Q: What does DFT-r2SCAN give for the (010) surface of LaMg4Al2 in Cmmm?
A: The WF is 3.69 eV.

Task: estimate the DFT (LDA) result for the (103) surface of BaTi2As2O in P4/mmm.
Answer: WF 3.17 eV

Q: What does DFT-r2SCAN give for the (100) surface of orthorhombic CaVO3 in Pnma?
A: The WF is 4.21 eV.

Q: What does DFT-r2SCAN give for the (201) surface of Fe2Rh5Si in Pbam?
A: The WF is 4.77 eV.

Task: estimate the DFT-r2SCAN result for the (112) surface of LaAl4 in I4/mmm.
Answer: WF 3.95 eV

Task: estimate the DFT-r2SCAN result for the (113) surface of MnFePd6 in P4/mmm.
Answer: WF 4.67 eV

Task: estimate the DFT-r2SCAN result for the (201) surface of TmYPd in Pnma.
Answer: WF 2.87 eV

Task: estimate the DFT-r2SCAN result for the (001) surface of Ta2Au in P42/mnm.
Answer: WF 4.27 eV

Task: estimate the DFT-r2SCAN result for the (301) surface of Ta5W4 in I4/mmm.
Answer: WF 4.83 eV

Task: estimate the DFT-r2SCAN result for the (111) surface of Ta4CN in C2/m.
Answer: WF 4.04 eV

Task: estimate the DFT-r2SCAN result for the (10-11) surface of Ce2NiRh3 in R-3m.
Answer: WF 2.97 eV

Task: estimate the DFT-r2SCAN result for the (114) surface of Ca2Pd2Pt2P3 in I-4m2.
Answer: WF 4.17 eV

Q: What does r2SCAN+rVV10 give for the (0001) surface of MgZr2 in R-3m?
A: The WF is 3.18 eV.

Task: estimate the DFT-r2SCAN result for the (0001) surface of Hf4GaN2 in P63/mmc.
Answer: WF 4.64 eV

Task: estimate the DFT-r2SCAN result for the (110) surface of Mn2Ga5 in P4/mbm.
Answer: WF 4.41 eV

Task: estimate the DFT-r2SCAN result for the (10-1) surface of Fe3Ir8 in C2/m.
Answer: WF 4.57 eV